Q: What does r2SCAN give for ScInZnSe3 in P21/m?
A: The harmonic mean of the directional hole effective masses is 0.548 m₀.

Task: estimate the PBEsol result for Mg2Ru2Sn in P4/mbm.
Answer: E_f -0.05 eV per atom

Task: estimate the PET-OMat-S (machine-learned potential) result for the neutral point defect Vac_{V} (site 4 of 5) in V11Fe in C2/m (24-atom cell, Fe-rich).
Answer: E_f 2.75 eV

Task: estimate the PBEsol result for the (010) In2GaSb3 surface in Imm2 (13.5 Å film).
Answer: electron affinity (EA) 4.19 eV